When an ordered monolayer of the thiol C2H6S (R-SH → RS* + ½ H2, R = ethyl) on clean copper (100) surface (3.94 molecules per nm², 1 per cell) is calculated with r²SCAN+rVV10 on rev-vdW-DF2 geometries (remark: not checked against measurements), the work function of the uncoated surface is 4.66 eV.
When an ordered monolayer of the thiol C18H38S (R-SH → RS* + ½ H2, R = octadecyl) on bare Ag(111) (5.56 molecules per nm², 2 per cell) is calculated with optB88-vdW on rev-vdW-DF2 geometries (remark: not checked against measurements; noisy by about 0.05 eV), the work function of the uncoated surface is 4.80 eV.
When an ordered monolayer of the thiol C10H5F17S (R-SH → RS* + ½ H2, R = 1H,1H,2H,2H-perfluorodecyl) on bare W(110) (2.36 molecules per nm², 1 per cell) is calculated with optB88-vdW on rev-vdW-DF2 geometries (remark: not checked against measurements; noisy by about 0.05 eV), the work function of the uncoated surface is 5.06 eV.
We ran optB88-vdW on rev-vdW-DF2 geometries on an ordered monolayer of the phosphonic acid C12H24F3O3P (R-PO(OH)2 → RPO3H* + ½ H2, R = 12,12,12-trifluorododecyl) on clean molybdenum (110) surface (3.58 molecules per nm², 1 per cell) (remark: not checked against measurements; noisy by about 0.05 eV) and found that its work function of the uncoated surface is 4.85 eV.
When an ordered monolayer of the thiol C7H8S (R-SH → RS* + ½ H2, R = benzyl) on clean gold (111) surface (3.92 molecules per nm², 2 per cell) is calculated with optB88-vdW on rev-vdW-DF2 geometries (remark: not checked against measurements; noisy by about 0.05 eV; without the herringbone reconstruction), the work function of the uncoated surface is 5.51 eV.
We ran optB88-vdW on rev-vdW-DF2 geometries on an ordered monolayer of the phosphonic acid C12H27O3P (R-PO(OH)2 → RPO3H* + ½ H2, R = dodecyl) on bare (100)-oriented TiN surface (4.48 molecules per nm², 2 per cell) (remark: not checked against measurements; noisy by about 0.05 eV) and found that its work function of the uncoated surface is 3.18 eV.
We ran optB88-vdW on rev-vdW-DF2 geometries on an ordered monolayer of the phosphonic acid C10H6F17O3P (R-PO(OH)2 → RPO3* + H2, R = 1H,1H,2H,2H-perfluorodecyl) on bare Ru(0001) (3.17 molecules per nm², 2 per cell) (remark: not checked against measurements; noisy by about 0.05 eV) and found that its work function of the uncoated surface is 5.32 eV.
We ran r²SCAN+rVV10 on rev-vdW-DF2 geometries on an ordered monolayer of the carboxylic acid C9H18O2 (R-COOH → RCOO* + ½ H2, R = octyl) on clean tantalum (110) surface (4.35 molecules per nm², 1 per cell) (remark: not checked against measurements) and found that its work function of the uncoated surface is 5.01 eV.
When an ordered monolayer of the phosphonic acid C8H19O3P (R-PO(OH)2 → RPO3* + H2, R = octyl) on clean cobalt (0001) surface (3.81 molecules per nm², 1 per cell) is calculated with optB88-vdW on rev-vdW-DF2 geometries (remark: not checked against measurements; noisy by about 0.05 eV), the work function of the uncoated surface is 5.23 eV.
When an ordered monolayer of the phosphonic acid C8H19O3P (R-PO(OH)2 → RPO3H* + ½ H2, R = octyl) on clean iridium (111) surface (5.24 molecules per nm², 1 per cell) is calculated with optB88-vdW on rev-vdW-DF2 geometries (remark: not checked against measurements; noisy by about 0.05 eV), the work function of the uncoated surface is 5.77 eV.